Calculated properties

cubic Mo in Im-3m, No. 229, Mg_Mo + C_i defect complex, 1.97 Å pair in a 108-site cell, 4 host atoms common to both first shells, C–Mo coordination number 5
functional: r²SCAN
change in total relaxation volume on association of the two defects: -2.2 Å³
largest displacement among the host lattice atoms: 0.37 Å
Bader charge on Mg: 1.51 e
minimum Mg-Mo distance: 2.64 Å
offset Δr(Mg) from the lattice site: 0.38 Å
Bader charge on C: -1.58 e